Calculations on the (110) ordered NiGe0.5Si0.5 surface [Pmm2, #25] (9.0 Å film) with DFT-PBE (remark: doubtful: it includes the strain energy of another functional's geometry) yield a surface energy of 0.81 J/m2.
With DFT-PBE, we obtain for the (11-20) surface of Al5P2As3 [R3m] (4.0 Å film) a surface energy of 0.61 J/m2.
With MACE-MPA-0 (machine-learned potential), we obtain for the (100) surface of Si3C2Ge [I-4m2] (9.8 Å film) a surface energy of 1.47 J/m2.
With PET-OMat-S+D3(BJ) (machine-learned potential), we obtain for the (10-10) calcium nitride hydride surface [P-3m1, #164] (6.0 Å film) a surface energy of 0.67 J/m2.
With PET-OMat-S (machine-learned potential), we obtain for the (001) surface of gamma-LiFeO2 [I41/amd] (4.2 Å film) (remark: not the ground state) a surface energy of 0.87 J/m2.
Calculations on the (0001) Ba3GaN3 surface [P63/m, #176] (8.5 Å film) with DFT-PBEsol yield a surface energy of 0.43 J/m2.
Calculations on a (0001) slab of quartz (silica) [P3221, #154] (18.4 Å film) with DFT-PBE yield a surface energy of 2.17 J/m2. Experimentally, SiO2 (quartz, P3121) has a mean surface energy of 0.78 J/m² (powder).
With EAM (force field), we obtain for the (010) MoW2 surface [Cmmm, #65] (9.5 Å film) a surface energy of 2.68 J/m2.
With DFT-PBEsol, we obtain for the (110) magnesium silicide surface [Fm-3m, #225] (8.9 Å film) a surface energy of 0.86 J/m2.
Calculations on the (010) niobium pentoxide surface [Pmmn, #59] (19.3 Å film) with DFT-PBEsol yield a surface energy of 0.71 J/m2.
Calculations on the (001) gamma-lithium aluminate surface (9.4 Å film) with MACE-MPA-0 (machine-learned potential) yield a surface energy of 1.54 J/m2.
With PET-OMAD-S (machine-learned potential), we obtain for the (001) surface of HfGe2 [Cmcm] (7.5 Å film) a surface energy of 1.35 J/m2.
With DFT-PBE, we obtain for the (001) Ge2O6Ti surface [C2, #5] (11.7 Å film) a surface energy of 0.39 J/m2.
Calculations on the (100) surface of PdNiGeSi [Pmn21] (6.9 Å film) with MACE-MPA-0 (machine-learned potential) yield a surface energy of 1.31 J/m2.
With SevenNet-0+D3(BJ) (machine-learned potential), we obtain for the (110) hafnium silicate surface [I41/amd, #141] (7.0 Å film) a surface energy of 1.57 J/m2.
With MACE-MPA-0 (machine-learned potential), we obtain for the (110) titanium nitride surface (7.4 Å film) a surface energy of 2.58 J/m2.